Ba4PtAg2 (C2/m), (110) surface, 9.0 Å film / HSE12s (remark: doubtful: it includes the strain energy of another functional's geometry) / surface energy 0.49 J/m2
CuBiS2 (Fdd2), (100) facet, 3.8 Å thin film / DFT (LDA) (remark: doubtful: it includes the strain energy of another functional's geometry) / surface energy 0.29 J/m2
Ca2ZnN2 (I4/mmm), (100) surface, 7.1 Å film / TPSS (remark: doubtful: it includes the strain energy of another functional's geometry) / surface energy 1.26 J/m2
RuPt (P4/nmm), (110) surface, 5.7 Å film / MACE-MPA-0 (machine-learned potential) / surface energy 2.52 J/m2
Mg2CuAl (P6_3/mmc), (0001) facet, 12.6 Å thin film / PET-OMat-S (machine-learned potential) / surface energy 0.71 J/m2
MgZrSb (I4/mmm), (001) facet, 7.4 Å thin film / HSE12s+SOC (remark: doubtful: it includes the strain energy of another functional's geometry) / surface energy 0.56 J/m2
TiMoSi (Pnma), (001) facet, 16.1 Å thin film / r²SCAN+D3(BJ)-ATM (remark: doubtful: it includes the strain energy of another functional's geometry) / surface energy 2.81 J/m2
LuYO4 (Cm), (010) surface, 9.1 Å film / DFT-PBEsol / surface energy 1.45 J/m2
Ca2Cr3O8 (C2/m), (110) facet, 15.3 Å thin film / BEEF-vdW (remark: doubtful: it includes the strain energy of another functional's geometry) / surface energy 0.70 J/m2
Ta8Ru (I4/mmm), (110) surface, 13.8 Å film / DFT-HSE06 (remark: doubtful: it includes the strain energy of another functional's geometry) / surface energy 2.80 J/m2
AuCuSeS3 (P21/m), (001) surface, 15.3 Å film / DFT-HSE06 / surface energy 0.15 J/m2
CoCu2Al3 (P3m1), (11-20) facet, 8.2 Å thin film / DFT-PBEsol / surface energy 1.59 J/m2
HfPtNiZn (I-4m2), (100) facet, 9.9 Å thin film / DFT-PBEsol / surface energy 2.03 J/m2
YWN3 (Pmc2_1), (010) facet, 5.9 Å thin film / DFT-PBEsol / surface energy 0.92 J/m2
Hg3Zn2Te5 (I-4m2), (100) surface, 8.9 Å film / DFT-HSE06 / surface energy 0.17 J/m2
Ba2NiP (R3m), (11-20) facet, 8.2 Å thin film / rev-vdW-DF2 (remark: doubtful: it includes the strain energy of another functional's geometry) / surface energy 0.57 J/m2
MgZr2Ti (P4/mmm), (110) surface, 6.4 Å film / DFT-PBEsol / surface energy 1.62 J/m2
FeCo3 (P-3m1), (10-10) surface, 4.2 Å film / DFT-r2SCAN / surface energy 2.26 J/m2
ordered GaP0.2Sb0.8 (Imm2), (100) facet, 4.2 Å thin film / DFT-r2SCAN / surface energy 0.47 J/m2
SrNiO3 (P6_3mc), (10-10) facet, 18.5 Å thin film / DFT-r2SCAN / surface energy 0.72 J/m2
ordered Mg0.25Zn0.75S (Cm), (010) facet, 5.8 Å thin film / SG4 (remark: doubtful: it includes the strain energy of another functional's geometry) / surface energy 0.47 J/m2
Ti2TaZn (P4/mmm), (110) facet, 9.1 Å thin film / BEEF-vdW (remark: doubtful: it includes the strain energy of another functional's geometry) / surface energy 1.99 J/m2
HfN (P6_3/mmc), (10-10) facet, 5.4 Å thin film / DFT-r2SCAN / surface energy 2.12 J/m2
La2PdCuGe2 (P-6m2), (11-20) surface, 4.3 Å film / PET-OMat-S (machine-learned potential) / surface energy 1.09 J/m2
Hf2CoCuGe2 (P3m1), (11-20) surface, 8.1 Å film / AM05 (remark: doubtful: it includes the strain energy of another functional's geometry) / surface energy 2.20 J/m2
Pt2AuAg3 (P-3m1), (0001) facet, 7.1 Å thin film / PET-OMat-S (machine-learned potential) / surface energy 0.93 J/m2
Ag2S (P2_12_12_1), (001) facet, 7.1 Å thin film / PET-OMAD-S (machine-learned potential) / surface energy 0.26 J/m2
Hf2C (R-3m), (11-20) facet, 8.1 Å thin film / DFT-PBEsol / surface energy 2.97 J/m2
InAl4As3Sb2 (Imm2), (010) surface, 4.2 Å film / DFT-PBEsol / surface energy 0.56 J/m2
Cu3Ti-type Cu3Sn, (001) facet, 14.3 Å thin film / DFT-PBEsol / surface energy 1.00 J/m2
Nb8Ni (I4/mmm), (110) surface, 20.3 Å film / DFT-HSE06 (remark: doubtful: it includes the strain energy of another functional's geometry) / surface energy 2.59 J/m2
Sc5Co4Cu (P4/mmm), (110) surface, 6.5 Å film / PET-OMat-S (machine-learned potential) / surface energy 1.48 J/m2